{"formula": "LuYCo₄", "sg": "P3̄m1", "case": "(101̄2)-oriented surface", "xc": "r2SCAN", "surface formation energy [J/m2]": 1.7}
{"formula": "LiIn₃AlSnSb₃", "sg": "Cm", "xc": "r2SCAN", "formation energy [eV atom⁻¹]": -0.2}